Relaxed structures from a DFT study of IrCl(CO)3 adsorbed on Si-terminated IrSi(011) (axes b < a < c) precovered with 7.6 CH3 per nm²

They can include metastable forms and reference structures, such as a clean host or a free molecule. Learned potentials proposed many of the starting structures, and made any amorphous part.

A slab (C12H36Ir48Si48), relaxed in rev-vdW-DF2 with the first 48 atoms held:
144
Lattice="13.176 0 0 -5.5698 11.9409 0 0 0 25" pbc="T T F"
Si 6.923 2.416 6
Si -0.296 2.818 6
Si 2.237 5.401 6
Si 8.194 5.803 6
Si -2.449 8.386 6
Si 3.507 8.788 6
Si 6.04 11.371 6
Si -1.179 11.774 6
Ir 0.398 0.6 6.788
Ir 4.62 2.107 6.788
Ir 8.888 3.585 6.788
Ir -0.066 5.092 6.788
Ir 4.201 6.571 6.788
Ir 8.423 8.078 6.788
Ir -0.485 9.556 6.788
Ir 3.737 11.063 6.788
Ir 6.696 0.194 7.05
Ir 10.963 1.672 7.05
Ir 2.009 3.179 7.05
Ir 6.277 4.657 7.05
Ir -2.677 6.164 7.05
Ir 1.59 7.643 7.05
Ir 5.812 9.15 7.05
Ir -3.096 10.628 7.05
Si 2.703 0.961 7.837
Si 8.66 1.364 7.837
Si 11.193 3.947 7.837
Si 3.973 4.349 7.837
Si 6.506 6.932 7.837
Si -0.713 7.334 7.837
Si 1.82 9.917 7.837
Si 7.777 10.319 7.837
Si 12.434 0.724 8.916
Si 5.215 1.126 8.916
Si 7.747 3.709 8.916
Si 0.528 4.111 8.916
Si 3.061 6.694 8.916
Si 9.018 7.096 8.916
Si -1.625 9.68 8.916
Si 4.331 10.082 8.916
Ir 10.131 0.415 9.704
Ir 1.222 1.894 9.704
Ir 5.444 3.401 9.704
Ir 9.712 4.879 9.704
Ir 0.758 6.386 9.704
Ir 5.025 7.864 9.704
Ir -3.929 9.371 9.704
Ir 0.339 10.849 9.704
Ir 7.507 1.482 9.936
Ir -1.371 2.953 9.864
Ir 2.821 4.468 9.936
Ir 7.118 5.938 9.865
Ir -1.866 7.453 9.936
Ir 2.432 8.923 9.864
Ir 6.624 10.438 9.936
Ir -2.255 11.908 9.865
Si 3.501 2.257 10.701
Si 9.519 2.64 10.664
Si -1.185 5.242 10.701
Si 4.832 5.625 10.664
Si 7.304 8.227 10.701
Si 0.146 8.611 10.664
Si 2.618 11.212 10.701
Si -4.54 11.596 10.664
Si 0.121 2.047 11.91
Si 6.043 2.441 11.885
Si 8.61 5.032 11.91
Si 1.357 5.426 11.885
Si 3.924 8.018 11.91
Si -3.33 8.411 11.885
Si -0.763 11.003 11.91
Si 5.16 11.397 11.885
Ir 10.961 1.783 12.422
Ir 6.275 4.768 12.422
Ir 1.589 7.753 12.422
Ir -3.098 10.739 12.422
Ir 8.33 2.768 12.648
Ir 3.644 5.753 12.647
Ir -1.042 8.738 12.647
Ir 7.447 11.723 12.647
Ir 6.728 0.243 12.666
Ir 4.097 1.285 12.695
Ir 2.042 3.229 12.667
Ir -0.59 4.27 12.695
Ir -2.645 6.214 12.666
Ir 7.9 7.255 12.695
Ir 5.845 9.199 12.667
Ir 3.214 10.24 12.695
Si 9.083 0.586 13.579
Si 1.818 0.884 13.615
Si 4.396 3.572 13.579
Si 10.308 3.868 13.615
Si -0.29 6.556 13.579
Si 5.621 6.854 13.615
Si 8.199 9.542 13.579
Si 0.935 9.839 13.615
C 6.239 0.735 14.701
C 1.553 3.721 14.702
C 10.042 6.705 14.701
C 5.356 9.692 14.702
H 5.175 0.531 14.926
H 6.434 1.8 14.859
H 0.489 3.517 14.927
H 1.747 4.787 14.86
H 8.978 6.502 14.926
H -2.939 7.771 14.859
H 4.292 9.487 14.927
H 5.551 10.757 14.86
H 6.835 0.165 15.414
H 2.15 3.151 15.414
H -2.537 6.135 15.414
H 5.953 9.122 15.414
C 9.312 0.532 15.47
C 1.797 0.777 15.509
C 4.627 3.517 15.47
C 10.288 3.761 15.509
C -0.061 6.502 15.47
C 5.6 6.748 15.509
C 8.43 9.488 15.47
C 0.915 9.732 15.509
H 10.377 0.651 15.715
H 5.692 3.637 15.714
H 1.004 6.622 15.715
H -3.681 9.608 15.714
H 10.423 2.71 15.78
H 5.736 5.696 15.78
H 1.05 8.68 15.78
H -3.637 11.667 15.78
H 0.844 1.13 15.933
H 4.29 2.559 15.888
H 9.336 4.114 15.934
H -0.398 5.545 15.888
H 4.647 7.1 15.933
H 8.093 8.53 15.888
H -0.037 10.085 15.934
H 3.405 11.515 15.888
H 2.617 1.347 15.967
H 8.751 1.346 15.95
H 4.065 4.33 15.951
H 11.109 4.33 15.967
H -0.622 7.316 15.95
H 6.42 7.317 15.967
H 1.736 10.301 15.967
H 7.868 10.301 15.951

A slab (C12H36Ir48Si48), relaxed in rev-vdW-DF2 with the first 48 atoms held:
144
Lattice="13.176 0 0 -5.5698 11.9409 0 0 0 25" pbc="T T F"
Si 6.923 2.416 6
Si -0.296 2.818 6
Si 2.237 5.401 6
Si 8.194 5.803 6
Si -2.449 8.386 6
Si 3.507 8.788 6
Si 6.04 11.371 6
Si -1.179 11.774 6
Ir 0.398 0.6 6.788
Ir 4.62 2.107 6.788
Ir 8.888 3.585 6.788
Ir -0.066 5.092 6.788
Ir 4.201 6.571 6.788
Ir 8.423 8.078 6.788
Ir -0.485 9.556 6.788
Ir 3.737 11.063 6.788
Ir 6.696 0.194 7.05
Ir 10.963 1.672 7.05
Ir 2.009 3.179 7.05
Ir 6.277 4.657 7.05
Ir -2.677 6.164 7.05
Ir 1.59 7.643 7.05
Ir 5.812 9.15 7.05
Ir -3.096 10.628 7.05
Si 2.703 0.961 7.837
Si 8.66 1.364 7.837
Si 11.193 3.947 7.837
Si 3.973 4.349 7.837
Si 6.506 6.932 7.837
Si -0.713 7.334 7.837
Si 1.82 9.917 7.837
Si 7.777 10.319 7.837
Si 12.434 0.724 8.916
Si 5.215 1.126 8.916
Si 7.747 3.709 8.916
Si 0.528 4.111 8.916
Si 3.061 6.694 8.916
Si 9.018 7.096 8.916
Si -1.625 9.68 8.916
Si 4.331 10.082 8.916
Ir 10.131 0.415 9.704
Ir 1.222 1.894 9.704
Ir 5.444 3.401 9.704
Ir 9.712 4.879 9.704
Ir 0.758 6.386 9.704
Ir 5.025 7.864 9.704
Ir -3.929 9.371 9.704
Ir 0.339 10.849 9.704
Ir 7.509 1.481 9.937
Ir 11.796 2.956 9.928
Ir 2.816 4.479 9.877
Ir 7.119 5.944 9.876
Ir -1.87 7.458 9.925
Ir 2.432 8.925 9.864
Ir 6.626 10.448 9.946
Ir -2.252 11.91 9.87
Si 3.498 2.265 10.684
Si 9.519 2.64 10.688
Si -1.194 5.264 10.693
Si 4.822 5.626 10.672
Si 7.297 8.235 10.705
Si 0.148 8.61 10.661
Si 2.621 11.213 10.703
Si -4.531 11.59 10.673
Si 0.113 2.042 11.89
Si 6.044 2.445 11.894
Si 8.601 5.046 11.905
Si 1.355 5.416 11.899
Si 3.932 8.015 11.909
Si -3.336 8.429 11.881
Si -0.761 10.975 11.901
Si 5.157 11.421 11.895
Ir 6.263 4.762 12.427
Ir 1.593 7.746 12.411
Ir 2.115 3.207 12.457
Ir -3.091 10.744 12.45
Ir 8.33 2.753 12.65
Ir -1.036 8.717 12.648
Ir 6.711 0.234 12.662
Ir 4.108 1.268 12.675
Ir 11.015 1.741 12.671
Ir -0.597 4.247 12.664
Ir 3.635 5.757 12.66
Ir -2.632 6.247 12.665
Ir 7.894 7.263 12.702
Ir 5.843 9.212 12.68
Ir 3.206 10.236 12.696
Ir 7.477 11.712 12.655
Si 9.031 0.56 13.636
Si 1.841 0.945 13.586
Si 4.312 3.574 13.583
Si 10.229 3.969 13.612
Si -0.249 6.507 13.566
Si 5.622 6.847 13.622
Si 8.204 9.535 13.593
Si 0.934 9.822 13.612
C 6.09 0.721 14.67
C 11.819 1.657 14.674
H -0.452 2.277 14.742
C -2.964 6.873 14.701
C 5.325 9.669 14.715
H 5 0.579 14.823
H -2.692 7.931 14.81
H 12.096 0.625 14.947
H 6.334 1.769 14.878
H 4.279 9.394 14.946
H 5.443 10.745 14.88
H 9.147 6.766 14.967
H 6.585 0.09 15.409
H 11.102 2.018 15.412
C 0.117 6.232 15.415
H -2.38 6.284 15.412
H 5.965 9.142 15.426
C 9.055 0.419 15.54
C 1.817 1.058 15.487
C 4.409 3.531 15.481
C 9.818 4.009 15.471
H 1.211 6.206 15.537
C 5.64 6.727 15.516
C 8.469 9.601 15.479
C 0.812 9.653 15.5
H 9.009 4.737 15.627
H -0.285 5.258 15.734
H 0.992 8.596 15.728
H -3.657 9.859 15.68
H 1.773 2.108 15.807
H 9.441 3.03 15.789
H 5.445 3.632 15.833
H 5.767 5.67 15.774
H 3.032 11.406 15.834
H 0.968 0.519 15.925
H 2.746 0.611 15.878
H 4.003 2.589 15.87
H 3.817 4.365 15.89
H 6.484 7.284 15.949
H -0.194 9.921 15.859
H 7.837 10.387 15.918
H 10.067 0.438 15.956
H 8.475 1.23 16.004
H 4.707 7.09 15.973
H 8.24 8.649 15.977
H 10.664 4.285 16.119
H -0.296 7.014 16.067
H 1.55 10.242 16.06

A slab (C12H36Ir48Si48), relaxed in rev-vdW-DF2 with the first 48 atoms held:
144
Lattice="13.176 0 0 -5.5698 11.9409 0 0 0 25" pbc="T T F"
Si 6.923 2.416 6
Si -0.296 2.818 6
Si 2.237 5.401 6
Si 8.194 5.803 6
Si -2.449 8.386 6
Si 3.507 8.788 6
Si 6.04 11.371 6
Si -1.179 11.774 6
Ir 0.398 0.6 6.788
Ir 4.62 2.107 6.788
Ir 8.888 3.585 6.788
Ir -0.066 5.092 6.788
Ir 4.201 6.571 6.788
Ir 8.423 8.078 6.788
Ir -0.485 9.556 6.788
Ir 3.737 11.063 6.788
Ir 6.696 0.194 7.05
Ir 10.963 1.672 7.05
Ir 2.009 3.179 7.05
Ir 6.277 4.657 7.05
Ir -2.677 6.164 7.05
Ir 1.59 7.643 7.05
Ir 5.812 9.15 7.05
Ir -3.096 10.628 7.05
Si 2.703 0.961 7.837
Si 8.66 1.364 7.837
Si 11.193 3.947 7.837
Si 3.973 4.349 7.837
Si 6.506 6.932 7.837
Si -0.713 7.334 7.837
Si 1.82 9.917 7.837
Si 7.777 10.319 7.837
Si 12.434 0.724 8.916
Si 5.215 1.126 8.916
Si 7.747 3.709 8.916
Si 0.528 4.111 8.916
Si 3.061 6.694 8.916
Si 9.018 7.096 8.916
Si -1.625 9.68 8.916
Si 4.331 10.082 8.916
Ir 10.131 0.415 9.704
Ir 1.222 1.894 9.704
Ir 5.444 3.401 9.704
Ir 9.712 4.879 9.704
Ir 0.758 6.386 9.704
Ir 5.025 7.864 9.704
Ir -3.929 9.371 9.704
Ir 0.339 10.849 9.704
Ir 7.5 1.494 9.864
Ir 11.792 2.953 9.932
Ir 2.815 4.485 9.878
Ir 7.115 5.944 9.874
Ir -1.865 7.461 9.928
Ir 2.425 8.924 9.935
Ir 6.625 10.447 9.949
Ir -2.254 11.909 9.865
Si 3.494 2.273 10.675
Si 9.507 2.639 10.685
Si -1.19 5.262 10.691
Si 4.818 5.622 10.677
Si 7.296 8.234 10.706
Si 0.151 8.602 10.694
Si 2.616 11.234 10.67
Si -4.536 11.594 10.67
Si 0.106 2.044 11.898
Si 6.029 2.451 11.913
Si 8.597 5.042 11.893
Si 1.356 5.436 11.906
Si 3.937 8 11.894
Si -3.32 8.434 11.879
Si -0.775 10.969 11.899
Si 5.15 11.415 11.902
Ir 6.789 0.231 12.419
Ir 6.272 4.764 12.422
Ir -3.098 10.747 12.439
Ir 2.12 3.209 12.458
Ir 4.121 1.235 12.648
Ir 8.315 2.757 12.643
Ir 10.99 1.727 12.677
Ir -0.607 4.239 12.663
Ir 3.673 5.726 12.686
Ir -2.648 6.244 12.654
Ir 7.902 7.279 12.704
Ir 1.648 7.7 12.672
Ir -1.023 8.71 12.667
Ir 5.837 9.212 12.709
Ir 3.195 10.221 12.661
Ir 7.469 11.717 12.652
Si 8.944 0.561 13.614
Si 1.853 0.95 13.581
Si 4.336 3.513 13.585
Si 10.215 3.964 13.605
Si -0.306 6.465 13.62
Si 5.65 6.847 13.634
Si 8.211 9.55 13.591
Si 0.879 9.97 13.576
C 11.753 1.629 14.694
C -3.09 6.878 14.666
C 2.34 7.542 14.705
C 5.382 9.75 14.741
H -0.537 2.272 14.79
H -2.802 7.929 14.795
H 3.251 8.132 14.825
H 9.003 6.794 14.879
H 5.585 10.817 14.894
H 12.055 0.604 14.965
H 2.582 6.498 14.965
H 4.322 9.588 14.983
H 11.011 1.958 15.423
C 9.729 3.989 15.449
H -2.571 6.278 15.413
H 1.592 7.902 15.419
C 0.501 10.208 15.427
C 8.777 0.449 15.509
C 1.838 1.084 15.479
C 4.63 3.357 15.454
C -0.151 6.098 15.484
C 5.748 6.693 15.527
H 5.975 9.173 15.455
C 8.491 9.634 15.475
H -0.025 11.17 15.532
H 8.934 4.737 15.578
H 9.302 3.017 15.721
H 5.713 3.389 15.651
H 0.841 5.671 15.679
H -3.629 9.877 15.664
H 7.802 0.887 15.779
H 1.857 2.141 15.783
H 4.24 2.401 15.826
H -0.889 5.335 15.76
H 5.936 5.635 15.753
H -0.162 9.409 15.79
H 3.2 11.336 15.818
H 0.961 0.602 15.927
H 2.742 0.59 15.87
H 6.586 7.278 15.933
H 7.879 10.441 15.904
H 4.147 4.178 16.006
H 4.826 7.001 16.04
H 8.247 8.697 15.994
H 9.563 0.956 16.081
H -0.289 6.976 16.135
H 1.401 10.237 16.056
H 10.543 4.221 16.153

A slab (C12H36Ir48Si48), relaxed in rev-vdW-DF2 with the first 48 atoms held:
144
Lattice="13.176 0 0 -5.5698 11.9409 0 0 0 25" pbc="T T F"
Si 6.923 2.416 6
Si -0.296 2.818 6
Si 2.237 5.401 6
Si 8.194 5.803 6
Si -2.449 8.386 6
Si 3.507 8.788 6
Si 6.04 11.371 6
Si -1.179 11.774 6
Ir 0.398 0.6 6.788
Ir 4.62 2.107 6.788
Ir 8.888 3.585 6.788
Ir -0.066 5.092 6.788
Ir 4.201 6.571 6.788
Ir 8.423 8.078 6.788
Ir -0.485 9.556 6.788
Ir 3.737 11.063 6.788
Ir 6.696 0.194 7.05
Ir 10.963 1.672 7.05
Ir 2.009 3.179 7.05
Ir 6.277 4.657 7.05
Ir -2.677 6.164 7.05
Ir 1.59 7.643 7.05
Ir 5.812 9.15 7.05
Ir -3.096 10.628 7.05
Si 2.703 0.961 7.837
Si 8.66 1.364 7.837
Si 11.193 3.947 7.837
Si 3.973 4.349 7.837
Si 6.506 6.932 7.837
Si -0.713 7.334 7.837
Si 1.82 9.917 7.837
Si 7.777 10.319 7.837
Si 12.434 0.724 8.916
Si 5.215 1.126 8.916
Si 7.747 3.709 8.916
Si 0.528 4.111 8.916
Si 3.061 6.694 8.916
Si 9.018 7.096 8.916
Si -1.625 9.68 8.916
Si 4.331 10.082 8.916
Ir 10.131 0.415 9.704
Ir 1.222 1.894 9.704
Ir 5.444 3.401 9.704
Ir 9.712 4.879 9.704
Ir 0.758 6.386 9.704
Ir 5.025 7.864 9.704
Ir -3.929 9.371 9.704
Ir 0.339 10.849 9.704
Ir 7.502 1.479 9.924
Ir 2.814 4.477 9.879
Ir 7.112 5.939 9.873
Ir -1.874 7.471 9.862
Ir 2.424 8.93 9.946
Ir 6.618 10.437 9.937
Ir -2.253 11.911 9.862
Ir -1.342 3.009 9.957
Si 3.502 2.26 10.679
Si 9.524 2.636 10.654
Si -1.17 5.29 10.673
Si 4.813 5.624 10.678
Si 7.298 8.231 10.696
Si 0.138 8.607 10.674
Si 2.608 11.225 10.709
Si -4.54 11.585 10.66
Si 0.098 1.965 11.909
Si 6.01 2.424 11.888
Si 8.565 4.99 11.91
Si 1.304 5.369 11.904
Si 3.902 7.999 11.903
Si -3.331 8.386 11.891
Si -0.752 10.986 11.899
Si 5.154 11.355 11.9
Ir 10.916 1.728 12.431
Ir 2.112 3.154 12.435
Ir 6.237 4.735 12.429
Ir -2.581 6.152 12.375
Ir -3.098 10.72 12.406
Ir 8.301 2.731 12.607
Ir -1.052 8.728 12.633
Ir 6.734 0.253 12.687
Ir 4.091 1.234 12.676
Ir 3.633 5.726 12.665
Ir 7.914 7.2 12.663
Ir 1.579 7.628 12.662
Ir 5.848 9.167 12.703
Ir 3.182 10.208 12.693
Ir 7.446 11.666 12.651
Ir -0.617 4.089 12.772
Si 9.087 0.551 13.59
Si 1.818 0.871 13.584
Si 4.303 3.534 13.582
Si 10.238 3.908 13.578
Si -0.512 6.525 13.596
Si 5.652 6.821 13.616
Si 8.24 9.466 13.572
Si 0.867 9.884 13.63
C 6.311 0.88 14.705
C 2.28 7.265 14.672
H 6.521 1.953 14.8
C 0.03 3.809 14.808
H 2.584 6.212 14.837
C 5.479 9.691 14.758
H 3.143 7.905 14.885
H 5.718 10.751 14.903
H 5.251 0.712 14.961
H -0.049 2.729 14.975
H 1.068 4.124 14.986
H 4.418 9.544 15.021
H 6.921 0.336 15.429
C 9.777 4.125 15.415
H 1.503 7.479 15.408
C 8.673 9.361 15.42
C 9.393 0.593 15.47
C 1.737 0.913 15.485
C 4.368 3.498 15.484
H -0.629 4.322 15.511
C -0.839 6.695 15.464
C 5.747 6.661 15.507
H 6.082 9.099 15.45
H -3.408 9.442 15.504
C 0.66 9.931 15.519
H 10.468 0.754 15.64
H 8.822 3.615 15.603
H 9.632 5.191 15.642
H -1.113 7.745 15.648
H 5.866 5.596 15.736
H -1.719 6.089 15.707
H 0.752 0.58 15.846
H -0.174 10.599 15.782
H 2.498 0.217 15.875
H 8.853 1.434 15.927
H 1.935 1.915 15.884
H 3.959 2.552 15.863
H 5.397 3.596 15.855
H 3.772 4.329 15.893
H 6.63 7.186 15.896
H 8.365 8.403 15.861
H 0.43 8.941 15.918
H 4.856 7.036 16.032
H 8.222 10.183 15.995
H 1.568 10.296 16.023
H 3.521 11.604 15.973
H 10.535 3.707 16.094
H -0.023 6.411 16.142

A slab (C15ClH36Ir49O3Si48), relaxed in rev-vdW-DF2 with the first 48 atoms held:
152
Lattice="13.176 0 0 -5.5698 11.9409 0 0 0 25" pbc="T T F"
Si 6.923 2.416 6
Si -0.296 2.818 6
Si 2.237 5.401 6
Si 8.194 5.803 6
Si -2.449 8.386 6
Si 3.507 8.788 6
Si 6.04 11.371 6
Si -1.179 11.774 6
Ir 0.398 0.6 6.788
Ir 4.62 2.107 6.788
Ir 8.888 3.585 6.788
Ir -0.066 5.092 6.788
Ir 4.201 6.571 6.788
Ir 8.423 8.078 6.788
Ir -0.485 9.556 6.788
Ir 3.737 11.063 6.788
Ir 6.696 0.194 7.05
Ir 10.963 1.672 7.05
Ir 2.009 3.179 7.05
Ir 6.277 4.657 7.05
Ir -2.677 6.164 7.05
Ir 1.59 7.643 7.05
Ir 5.812 9.15 7.05
Ir -3.096 10.628 7.05
Si 2.703 0.961 7.837
Si 8.66 1.364 7.837
Si 11.193 3.947 7.837
Si 3.973 4.349 7.837
Si 6.506 6.932 7.837
Si -0.713 7.334 7.837
Si 1.82 9.917 7.837
Si 7.777 10.319 7.837
Si 12.434 0.724 8.916
Si 5.215 1.126 8.916
Si 7.747 3.709 8.916
Si 0.528 4.111 8.916
Si 3.061 6.694 8.916
Si 9.018 7.096 8.916
Si -1.625 9.68 8.916
Si 4.331 10.082 8.916
Ir 10.131 0.415 9.704
Ir 1.222 1.894 9.704
Ir 5.444 3.401 9.704
Ir 9.712 4.879 9.704
Ir 0.758 6.386 9.704
Ir 5.025 7.864 9.704
Ir -3.929 9.371 9.704
Ir 0.339 10.849 9.704
Ir 7.507 1.482 9.937
Ir -1.371 2.953 9.864
Ir 2.821 4.467 9.937
Ir 7.118 5.938 9.864
Ir -1.866 7.453 9.936
Ir 2.432 8.924 9.863
Ir 6.624 10.438 9.936
Ir -2.255 11.909 9.864
Si 3.501 2.257 10.703
Si 9.519 2.64 10.666
Si -1.185 5.242 10.7
Si 4.832 5.626 10.666
Si 7.304 8.227 10.702
Si 0.146 8.612 10.662
Si 2.618 11.212 10.704
Si -4.541 11.596 10.664
Si 0.125 2.052 11.91
Si 6.047 2.444 11.885
Si 8.61 5.035 11.908
Si 1.361 5.428 11.885
Si 3.928 8.021 11.91
Si -3.33 8.414 11.884
Si -0.76 11.008 11.909
Si 5.162 11.4 11.885
Ir 10.964 1.786 12.424
Ir 6.276 4.772 12.424
Ir 1.591 7.758 12.417
Ir -3.096 10.741 12.421
Ir -1.041 8.744 12.645
Ir 7.449 11.728 12.649
Ir 6.731 0.246 12.671
Ir 4.101 1.29 12.698
Ir 8.334 2.772 12.652
Ir 2.046 3.233 12.674
Ir -0.588 4.273 12.695
Ir 3.648 5.758 12.652
Ir -2.645 6.216 12.665
Ir 7.901 7.259 12.698
Ir 5.847 9.203 12.67
Ir 3.217 10.244 12.7
Si 9.086 0.59 13.584
Si 1.822 0.883 13.612
Si 4.4 3.577 13.582
Si 10.311 3.871 13.617
Si -0.291 6.565 13.565
Si 5.623 6.858 13.624
Si 8.2 9.546 13.581
Si 0.939 9.839 13.62
C 6.237 0.732 14.706
C 1.556 3.726 14.711
C 10.037 6.71 14.699
C 5.352 9.696 14.704
H 5.173 0.527 14.928
H 6.431 1.797 14.866
H 0.493 3.513 14.936
H 1.747 4.792 14.876
H 8.972 6.508 14.923
H -2.942 7.775 14.857
H 4.287 9.492 14.927
H 5.547 10.761 14.862
H 6.832 0.162 15.42
H 2.162 3.156 15.417
H -2.546 6.14 15.415
H 5.945 9.125 15.419
C 9.316 0.542 15.474
C 1.815 0.778 15.507
C 4.636 3.52 15.47
C 10.306 3.767 15.514
C -0.069 6.512 15.451
C 5.606 6.748 15.517
C 8.429 9.497 15.472
C 0.928 9.722 15.514
H 10.38 0.663 15.722
H 5.702 3.641 15.712
H 0.991 6.623 15.717
H -3.682 9.615 15.717
H 10.442 2.717 15.79
H -0.411 5.545 15.844
H 5.754 5.699 15.788
H 1.088 8.673 15.782
H -3.62 11.669 15.784
H 0.865 1.135 15.935
H 2.644 1.347 15.947
H 4.31 2.555 15.881
H 9.36 4.126 15.949
H 4.65 7.084 15.947
H -0.639 7.318 15.935
H 8.09 8.541 15.894
H -0.029 10.054 15.946
H 7.868 10.312 15.95
H 3.409 11.528 15.897
H 8.753 1.357 15.951
H 4.075 4.329 15.96
H 11.134 4.339 15.955
H 6.42 7.326 15.975
H 1.738 10.304 15.972
O 12.222 1.904 18.131
Cl 2.661 5.848 18.105
C -0.178 2.756 18.2
Ir 1.079 4.128 18.249
C 2.538 2.888 18.461
C -0.269 5.46 18.602
O 3.405 2.183 18.711
O -1.035 6.244 18.927

A slab (C15ClH36Ir49O3Si48), relaxed in rev-vdW-DF2 with the first 48 atoms held:
152
Lattice="13.176 0 0 -5.5698 11.9409 0 0 0 25" pbc="T T F"
Si 6.923 2.416 6
Si -0.296 2.818 6
Si 2.237 5.401 6
Si 8.194 5.803 6
Si -2.449 8.386 6
Si 3.507 8.788 6
Si 6.04 11.371 6
Si -1.179 11.774 6
Ir 0.398 0.6 6.788
Ir 4.62 2.107 6.788
Ir 8.888 3.585 6.788
Ir -0.066 5.092 6.788
Ir 4.201 6.571 6.788
Ir 8.423 8.078 6.788
Ir -0.485 9.556 6.788
Ir 3.737 11.063 6.788
Ir 6.696 0.194 7.05
Ir 10.963 1.672 7.05
Ir 2.009 3.179 7.05
Ir 6.277 4.657 7.05
Ir -2.677 6.164 7.05
Ir 1.59 7.643 7.05
Ir 5.812 9.15 7.05
Ir -3.096 10.628 7.05
Si 2.703 0.961 7.837
Si 8.66 1.364 7.837
Si 11.193 3.947 7.837
Si 3.973 4.349 7.837
Si 6.506 6.932 7.837
Si -0.713 7.334 7.837
Si 1.82 9.917 7.837
Si 7.777 10.319 7.837
Si 12.434 0.724 8.916
Si 5.215 1.126 8.916
Si 7.747 3.709 8.916
Si 0.528 4.111 8.916
Si 3.061 6.694 8.916
Si 9.018 7.096 8.916
Si -1.625 9.68 8.916
Si 4.331 10.082 8.916
Ir 10.131 0.415 9.704
Ir 1.222 1.894 9.704
Ir 5.444 3.401 9.704
Ir 9.712 4.879 9.704
Ir 0.758 6.386 9.704
Ir 5.025 7.864 9.704
Ir -3.929 9.371 9.704
Ir 0.339 10.849 9.704
Ir 11.797 2.936 9.852
Ir 7.114 5.934 9.858
Ir -2.257 11.904 9.861
Ir 7.524 1.513 10.02
Ir 2.833 4.489 9.988
Ir -1.861 7.466 9.994
Ir 2.418 8.907 9.955
Ir 6.641 10.457 10.025
Si 4.83 5.653 10.614
Si 3.485 2.255 10.685
Si 9.522 2.671 10.657
Si -1.201 5.236 10.662
Si 7.297 8.222 10.71
Si 0.156 8.598 10.673
Si 2.607 11.224 10.699
Si -4.528 11.615 10.665
Si 1.324 5.383 11.831
Si -0.836 10.95 11.837
Si 0.048 1.943 11.86
Si 5.978 2.409 11.884
Si 8.522 4.953 11.863
Si 3.889 7.988 11.877
Si -3.339 8.343 11.898
Si 5.107 11.308 11.899
Ir 6.146 4.743 12.345
Ir 10.864 1.723 12.353
Ir -3.146 10.677 12.367
Ir -0.625 4.196 12.621
Ir 6.661 0.215 12.698
Ir 4.059 1.245 12.662
Ir 8.21 2.699 12.716
Ir 1.961 3.136 12.657
Ir -2.73 6.089 12.693
Ir 7.885 7.205 12.678
Ir -1.049 8.589 12.674
Ir 3.164 10.184 12.681
Ir 7.341 11.624 12.724
Ir 3.577 5.702 12.751
Ir 5.795 9.102 12.759
Ir 1.592 7.578 12.966
Si 0.891 9.935 13.402
Si 8.986 0.536 13.625
Si 1.838 0.778 13.598
Si 4.279 3.496 13.629
Si 10.338 3.75 13.605
Si -0.452 6.37 13.601
Si 8.172 9.482 13.62
Si 5.67 6.77 13.652
C 2.706 6.602 14.349
C 12.45 0.368 14.711
C 7.811 3.387 14.714
C 1.384 3.521 14.692
C 9.8 6.517 14.693
H 4.943 0.166 14.85
H 11.381 0.207 14.823
C 6.012 0.414 14.752
H 6.746 3.213 14.84
H 8.696 6.48 14.794
C 5.226 9.384 14.808
H -0.534 1.432 14.886
H 0.353 3.196 14.897
H 7.996 4.454 14.883
H 1.449 4.59 14.895
H -3.035 7.522 14.95
H 4.256 8.918 15.037
H 5.145 10.454 14.992
H 6.169 1.447 15.071
Ir 0.212 8.678 15.166
H 2.031 3.006 15.401
H 10.206 5.817 15.424
H 0.985 11.689 15.434
C 9.044 0.338 15.53
C 2.1 0.612 15.471
H 8.357 2.805 15.46
C 4.392 3.495 15.535
C 10.671 3.52 15.468
O 2.789 6.517 15.532
C 5.868 6.525 15.523
H 5.968 8.979 15.501
C 8.469 9.324 15.494
H 7.405 11.721 15.467
H 3.135 0.901 15.696
H 10.654 2.443 15.671
H -1.491 3.885 15.681
H 6.108 5.468 15.681
H -3.64 9.437 15.711
H -3.565 11.495 15.73
Cl -0.411 6.216 15.809
H 3.239 11.236 15.783
H 5.408 3.63 15.919
H 3.785 4.33 15.916
H 6.708 7.117 15.907
H 8.162 8.338 15.86
H 10.004 0.581 16.001
H 8.279 0.973 15.996
H 4.011 2.559 15.958
H 1.429 1.192 16.114
H 4.973 6.77 16.107
H 7.918 10.078 16.071
H 9.982 4.012 16.165
C -0.991 9.674 16.195
C 1.617 8.866 16.416
O -1.631 10.335 16.898
O 2.443 9.102 17.187
